We ran r2SCAN+rVV10 on Ba3P2O8(0001) covered by rhombohedral InSe(0001) and found that its work of separation W_sep is 0.22 J m⁻², its shortest interatomic distance across the interface is 3.43 angstrom and its interface dipole Δ is 0.40 eV.

We ran r2SCAN+rVV10 on P4/mmm Ba2Nb5O9(001) on P-6m2 WC(10-10) and found that its work of separation W_sep is 2.88 J m⁻², its shortest interatomic distance across the interface is 2.27 angstrom and its contact potential difference Φ(Ba2Nb5O9) − Φ(WC) is -2.74 eV.

We ran HSE06 + spin-orbit coupling on the MgS–ZnTe0.25S0.75 heterointerface, pseudomorphic on ZnTe0.25S0.75(001) and found that its band offset CBM(ZnS0.75Te0.25) − CBM(MgS) is -0.448 eV, its band offset VBM(MgS) − VBM(ZnS0.75Te0.25) is -1.834 eV, its computed band gap of MgS is 4.556 eV and its computed band gap of ZnTe0.25S0.75 is 2.274 eV.

We ran r2SCAN with HSE06 band edges on 3C-SiC(110) covered by TiNi (remark: this method failed its lab check) and found that its barrier height Φ_Bn is 0.48 eV and its barrier height Φ_Bp is 1.74 eV.

We ran a dielectric-dependent hybrid + spin-orbit coupling on β-AlIn0.25Ga0.75O3/β-Al1.25Ga0.75O3 on β-AlIn0.25Ga0.75O3(−201) and found that its band offset CBM(β-Al1.25Ga0.75O3) − CBM(β-AlIn0.25Ga0.75O3) is 0.388 eV, its computed band gap of β-AlIn0.25Ga0.75O3 is 5.769 eV and its computed band gap of β-Al1.25Ga0.75O3 is 6.416 eV.

When a Pt2B(10-10) contact to NdSF(001) is calculated with r2SCAN+rVV10 with HSE06 band edges (remark: this method failed a lab check: a barrier's change between two metals on one substrate; 4f levels left out), the barrier height Φ_Bn is -0.01 eV and the barrier height Φ_Bp is 2.07 eV.

When Fd-3m ZnFe2O4(110) on Fm-3m HfO2(110) is calculated with r2SCAN+rVV10, the work of separation W_sep is 1.84 J m⁻², the shortest interatomic distance across the interface is 1.89 angstrom and the interface dipole Δ is 0.44 eV.

When Si(001) covered by Pd3Sn is calculated with r2SCAN with HSE06 band edges (remark: this method failed its lab check), the barrier height Φ_Bn is 0.55 eV and the barrier height Φ_Bp is 0.57 eV.

We ran HSE06 + spin-orbit coupling on Cd0.6875Mg0.3125Se/Cd0.875Mg0.125Se on GaSb(001) and found that its band offset CBM(Cd0.875Mg0.125Se) − CBM(Cd0.6875Mg0.3125Se) is -0.211 eV, its band offset VBM(Cd0.6875Mg0.3125Se) − VBM(Cd0.875Mg0.125Se) is -0.106 eV, its computed band gap of Cd0.6875Mg0.3125Se is 1.921 eV and its computed band gap of Cd0.875Mg0.125Se is 1.605 eV.

We ran r2SCAN on Ge(110) covered by Ti2Pd3 and found that its energy per unit interface area is 0.17 J m⁻².

When the Ga0.9375In0.0625P–AlP heterointerface, pseudomorphic on AlP(001) is calculated with HSE06 + spin-orbit coupling, the band offset CBM(AlP) − CBM(In0.0625Ga0.9375P) is -0.579 eV, the band offset VBM(In0.0625Ga0.9375P) − VBM(AlP) is 0.621 eV, the computed band gap of Ga0.9375In0.0625P is 2.208 eV and the computed band gap of AlP is 2.250 eV.

When a largely disordered AlIr electrode on a-Al2O3, interfacial oxygen 2 nm⁻² is calculated with r2SCAN (remark: a learned potential made the glass), the Φ_m,vac (separated metal slab) is 4.880 eV and the unrelaxed work of separation is 3.401 J m⁻².